Simulation summary

## Na2BiSbO4 (C2)
HSE06@PBE results
computed direct band gap: 2.034 eV